Task: estimate the RPBE ΔSCF on r2SCAN+rVV10 geometries result for a C atom (bonded to 3 H and C; one of 2 alike) of intact adsorbed 3-hexyne on Ru(0001), with a full layer of H in fcc hollows (coverage 0.99 per nm²) (remark: not checked against measurements; at best metastable, as a reacted form is lower; a bond of the surface opens).
Answer: core-level C 1s binding-energy shift (relative to C bonded to 3 H and C in gaseous hexyne, after adding the adsorbate-free surface's work function) -1.06 eV

Task: estimate the r2SCAN ΔSCF on r2SCAN+rVV10 geometries result for a C atom (in C7H18NSi, which has no bond to the surface; bonded to 2 H, N and C; one of 2 alike) of reacted trimethyl(pyrrolidino)silane (turned into C7H18NSi (with H from the slab, with no bond to the surface)) on amorphous SiO2 with 4.1 OH per nm² (coverage 0.69 per nm²) (remark: not checked against measurements; one small patch, and a learned potential made the glass; the surface is metastable, as it has a lower form; other products may be lower).
Answer: core-level C 1s binding-energy shift (relative to C bonded to 2 H, N and C in gaseous SiMe3(NC4H8)) 0.70 eV, initial-state part of the C 1s shift (relative to C bonded to 2 H, N and C in gaseous SiMe3(NC4H8)) 1.40 eV and final-state (screening) part of the C 1s shift (relative to C bonded to 2 H, N and C in gaseous SiMe3(NC4H8)) -0.70 eV

Q: What does HSE06 ΔSCF on r2SCAN+rVV10 geometries give for a C atom (bonded to H and 2 N) of intact adsorbed imidazole on amorphous Al2O3 with 7.2 OH per nm² (coverage 0.90 per nm²) (remark: not checked against measurements; one small patch, and a learned potential made the glass; the surface is metastable, as it has a lower form)?
A: The core-level C 1s binding-energy shift (relative to C bonded to H and 2 N in gaseous imidazole) is 0.63 eV.

Task: estimate the PBEsol ΔSCF on r2SCAN+rVV10 geometries result for a C atom (bonded to 2 H, N and C; one of 2 alike) of intact adsorbed trimethyl(pyrrolidino)silane on a-HfO2 (6.7 OH/nm²) (surface coverage 0.84 nm⁻²) (remark: not checked against measurements; one small patch, and a learned potential made the glass).
Answer: core-level C 1s binding-energy shift (relative to C bonded to 2 H, N and C in gaseous SiMe3(NC4H8)) -1.19 eV